Computed values

| Formula | Symmetry | Case | Theory | Remark | Result | experiment |
|---|---|---|---|---|---|---|
| HfMoO8Ti2 | Cmmm | - | PBE | - | density of states within about 0.4 eV of the Fermi level 0.302 states/eV per atom; spin polarisation near the Fermi level 63.29 %; largest spin moment on one atom 1.247 μB | - |
| Mo3S4Te4W | Pm | - | LDA | - | density of states within about 0.4 eV of the Fermi level 0.355 states/eV per atom | - |
| Fe6PtPd5 | P4/mmm | -2.4% uniaxial strain along [100] | r2SCAN | - | density of states within about 0.4 eV of the Fermi level 0.614 states/eV per atom; spin polarisation near the Fermi level -56.42 %; largest spin moment on one atom 3.196 μB | - |
| C6Mo5W | Amm2 | ε_[001] = -1.5%, uniaxial | PBE | - | density of states within about 0.4 eV of the Fermi level 0.209 states/eV per atom | - |
| C5Nb3W3 | Cm | -0.8% (001) biaxial strain | PBEsol | - | density of states within about 0.4 eV of the Fermi level 0.421 states/eV per atom | - |
| PdSe2 (palladium diselenide) | Pa-3 | at 3 GPa | PBE | - | density of states within about 0.4 eV of the Fermi level 0.554 states/eV per atom | - |
| CaMgO8Pt6 | Pm-3 | +2% (110) biaxial strain | PBE | doubtful | density of states within about 0.4 eV of the Fermi level 0.232 states/eV per atom | - |
| Fe (elemental iron) | I4/mmm | - | vdW-DF-C09 | - | density of states within about 0.4 eV of the Fermi level 1.293 states/eV per atom; largest spin moment on one atom 1.445 μB | Fe (γ (fcc)): ordered moment = 0.7 μB (for Fe, precipitates in fcc copper, 1.5-4.6 K, neutron diffraction) |